Formula, Space group, Case, Theory, Remark, Result
Ti(CH3CH(CH3)O)4* → Ti(CH3CH(CH3)O)3* + CH3CH(CH3)O* over Si-terminated C54 TiSi2(111) at 13.2 preadsorbed H per nm², -, in-plane cell area 1.82 nm², RPBE//rev-vdW-DF2, the layer has a lower arrangement that the search missed; the saddle has no imaginary mode on a rigid slab; the surface itself rearranges; the search may have missed a lower arrangement of the layer; may include a further rebuilding of the surface; it binds differently on the clean surface, "change in apparent activation energy relative to the clean surface, both measured from the gas phase 0.33 eV"
rhombohedral perovskite lanthanum aluminate, -, substitutional B impurity at the O site (BO), r2SCAN with HSE06 band edges, r2SCAN misplaces the host's 4f levels; the host's gap may be too narrow, E(3+/2+) - E_VBM 3.33 eV; E_CBM - E(3+/2+) 1.99 eV; E(2+/-) - E_VBM 3.66 eV; E_CBM - E(2+/-) 1.66 eV; E(-/2-) - E_VBM 4.34 eV; E_CBM - E(-/2-) 0.98 eV
one nitrogen atom introduced into the amorphous W36Si14N50 structure, -, "in one cell, at the most stable site, with nearby atoms Si 1.77, W 2.09, W 2.29, W 2.32 Å away, without zero-point energy", r2SCAN meta-GGA, not checked against measurements; a learned potential made the glass, lowest site solution energy per atom referenced to gaseous N2 -1.98 eV
interstitial hydrogen near the interface between HfO2 and Ge(001), -, "3.8 Å into the amorphous HfO2 from interface 1, the upper (001) face of Ge against HfO2, bonded to 1 O at charge +1, bonded to 3 Hf at charge -1, Fermi level at the VBM of Ge, against H2 molecules", HSE06 hybrid DFT, one site in one model; includes a wider rearrangement of the stack; its rebonding leaves an atom further out short of a bond; not checked against measurements, E^f (q = 0) 1.11 eV; E^f (q = -1) 1.21 eV
CHCHCHCHCHO* + O* -> CHCHCHCHCO* + OH* on Pt (111), -, -, RPBE//rev-vdW-DF2, not checked against measurements, "reaction energy relative to isolated adsorbed species, without coadsorbate interactions -0.48 eV"
CH2OH adsorbed on the Rh(111) surface with 1.9 preadsorbed acetylacetonate ligands per nm², -, "1.57 nm² cell, acac: acetylacetonate", rev-vdW-DF2, -, "d_min(C–Rh), adsorbate C to surface Rh 2.07 Å; d_min(O–Rh), adsorbate O to surface Rh 2.23 Å; C–H bond length in the adsorbate 1.10 Å; C–O bond length in the adsorbate 1.45 Å; O–H bond length in the adsorbate 1.00 Å"
Al7BN8, Cm, "Ni interstitial (Ni_i), alloy with an ordered atomic arrangement", r2SCAN with HSE06 band edges, a lower state may be missing; less sure for a partly filled d or f shell; the carriers may be the host's own; a charge may not be stable; the host's gap may be too narrow, E(0/-) - E_VBM 4.86 eV; E_CBM - E(0/-) 0.22 eV
4H-SiC, P63mc, "As on Si's site next to Cl on C's site, on the hexagonal site of C and the hexagonal site of Si, net spin 1 μB at charge +1 and 0 μB at charge 0", r2SCAN meta-GGA, depends on the cell's size; such energies were too low in their lab check, "vertical emission energy for radiative capture of an electron by the defect in charge state +1 0.19 eV; vertical electron photoionization energy of the defect in charge state 0 0.92 eV; photon energy of vertical emission on hole capture at charge 0, if radiative 1.69 eV; vertical photoionization energy for hole emission from charge state +1 2.42 eV"
gas-phase ion-pair formation e⁻ + Mo(PhEt) → Mo⁻ + PhEt⁺ + e⁻, -, PhEt: ethylbenzene, CCSD(T)//ωB97X-D3(BJ), not checked against measurements; some of this molecule's thresholds have a large triples correction, thermochemical threshold at 0 K 9.43 eV
amorphous In-Ga-Zn oxide (In:Ga:Zn = 1:4:1), -, "O atom (bonded to 1 In, 2 Ga and 1 Zn; 3.99 Å from the defect) at interstitial H (charge -1; as H on metal; nearest metals Ga at 1.7 Å, Zn at 1.9 Å, Zn at 2.6 Å, Ga at 3.1 Å and Ga at 3.3 Å)", r2SCAN meta-GGA, such values missed their lab check; a learned potential made the glass; usually not the lowest form at this charge, NQCC C_Q for ¹⁷O 2.38 MHz; quadrupolar asymmetry 0.70
(101) surface of α-cristobalite SiO2 with a single-silanol density of 4.9 nm⁻², -, "surface O atom (bonded to Si, and to Sb of the adsorbate; 0.4 Å below the adsorbate-free surface's top heavy atom) beside the adsorbed product of the step O-H* + SbBr3 → O-SbBr2* + HBr, surface concentration Γ = 0.61 nm⁻²", r2SCAN ΔSCF on r2SCAN+rVV10 geometries, "its lab check passed, but had no case like this; the product may have lower forms; less sure, as electrons probably drifted into a level that the hole pulls down", "O 1s core-level binding energy (CLBE, from the surface's pre-adsorption vacuum level, aligned to one measured peak) 537.03 eV; O 1s core-level shift with respect to the substrate line -0.94 eV; O 1s final-state shift vs. the substrate line -0.73 eV"
initial complex of SnCl2 with Al(C2H5)3 on the gas-phase ligand-exchange pathway to Sn(C2H5)Cl + Al(C2H5)2Cl, -, 2S+1 = 1, PW6B95-D3(BJ)//ωB97X-D3(BJ), not checked against measurements, enthalpy change from the free reactants at 298 K -64.6 kJ mol⁻¹
gas-phase silylation WH2Cp2 + Si2Cl6 → WH(SiCl3)Cp2 + SiHCl3, -, -, PBE0-D3(BJ)//ωB97X-D3(BJ), not checked against measurements, ΔH_rxn at 298 K -79.2 kJ mol⁻¹
diffusion of the pair of substitutional Sb and a vacancy on Si sites along the (211) twin boundary in C11b WSi2, -, -, RPBE, not checked against measurements, energy change on moving the defect from bulk WSi2 to the boundary (negative if energetically favourable) -1.42 eV
(0001) surface of β-Si3N4 covered by 6.0 NH2 and 6.0 NH per nm², -, "reaction N-SiHCl2* + NH2 → N-SiHCl(NH2)* + Cl (ligand's substitution by a radical; following N-H* + SiHCl3 → N-SiHCl2* + HCl; the grafted Si is bonded to one NH of the surface), A = 1.50 nm² per surface cell", HSE06-D3(BJ)//r2SCAN+rVV10 with a CCSD(T) cluster correction, not checked against measurements; a barrierless path may exist; a higher saddle may lie on the way; a lower path may exist, apparent barrier referenced to separated reactants 0.30 eV
aqueous cleavage of the Si-H bond of SiH2(NH2)-H (a cluster model of hydrogen-rich nitride or polysilazane) by HF, -, "with 3 extra explicit water molecules and 1 M etchant, via an associative route", ωB97M-V/C-PCM//B3LYP-D4, this method missed its lab check, free energy of the product complex with respect to the isolated reactants at 25 °C -128.4 kJ mol⁻¹